Computed values

Q: What does DD-r²SCANH with spin-orbit coupling give for Cs₂Pb₂O₃ [R3m, #160]?
A: The excess of the smallest direct bandgap over the fundamental bandgap at the DD-r2SCANH level is 0.07 eV.

Task: estimate the rev-vdW-DF2 result for SbTe [P-3m1].
Answer: net magnetic moment μ 0.0 μ_B/atom